Calculated properties

PET-MAD-S 1.6 (machine-learned potential) gives Hg3Be5S7Se [P3m1] a formation energy of -0.70 eV/atom. MACE-MPA-0 (machine-learned potential) gives FeCo3B4 [Pmm2] a formation energy of -0.34 eV/atom. r2SCAN+SOC predicts that Au2ClF3 [C2] (remark: doubtful: it includes the strain energy of another functional's geometry) has a formation energy of -0.80 eV/atom. r2SCAN+rVV10 gives Ti3Cr2 [R-3m] (remark: doubtful: it includes the strain energy of another functional's geometry) a formation energy of 0.11 eV/atom.